First-principles data

Calculations on YWN2 (Pnma, no. 62) with r²SCAN yield a formation energy per atom of -1.3 eV/atom.